DFT results

Within r2SCAN meta-GGA, SrMn3O6 (space group P-31m) is found to have a maximum local magnetic moment of 3.81 μ_B, a magnetization of 0.00 T and an energy gain of the FM state over the most stable alternative spin configuration of -110 meV per magnetic atom. Within r2SCAN meta-GGA, MoMnSi (space group Amm2) is found to have a theoretical band-gap energy of 0.00 eV. Th4BC2 (space group I4/mmm) was studied in r2SCAN meta-GGA, where its formation energy from the elements equals -0.26 eV/atom. Within r²SCAN+rVV10, pyrochroite Mn(OH)2 (space group P-3m1) is found to have an exfoliation energy per unit area of 37.7 meV/Å^2.